Calculated properties

* ZnTe (F-43m), Sn on Zn's site, in its lowest form at each charge: HSE06 (remark: not checked against measurements) relaxation volume in charge state 0 28.7 Å^3, formation energy sensitivity to equibiaxial tensile strain in the (001) plane for the defect with charge 0, ∂E_form/∂ε -79 meV/%, strain derivative of the defect formation energy under uniaxial tension along [110], charge state 0 -39 meV/%
* crystalline AlP (F-43m) containing 6.25 Zn_Al impurities per hundred Al sites (1.5×10²¹ cm⁻³), periodic array of neutral dopants, at the undoped r2SCAN lattice, no spin-orbit coupling: HSE06 on r2SCAN geometries (remark: this method missed its lab check) computed bandgap shift of the undoped host with the same number of holes and a uniform compensating background 0.023 eV, optical mass of the pristine host at the same hole density with compensating jellium 0.637 m₀, unscreened plasma energy of the undoped host at the same hole concentration with a jellium background 1.81 eV
* GaAs, N–Ga defect pair (N_As–Ga_As), charge 0, spin 1, about Cs symmetry, nucleus: N with 4 Ga at 2.04 to 2.06 Å, part of the defect, 3.96 Å from the atom with the most spin: r2SCAN on HSE06 geometries (remark: the ground state is unsure; in a test radical the isotropic part was over 25% off the all-electron value) a_iso(¹⁴N) -0.54 MHz, nitrogen-14 anisotropic hyperfine parameter (A∥ − a)/2 -0.10 MHz
* O₃(ad) on a Rh(211) slab preloaded with 1.7 C5H4Et groups per nm², 1.78 nm² cell: rev-vdW-DF2 (remark: includes a transfer of charge that depends on the cell, and is probably overstated; an adsorbed state may be short-lived; only a state on top of the layer, and a chemisorbed one may have been missed; it may split as it lands) longest oxygen-oxygen bond length in the adsorbate 1.32 Å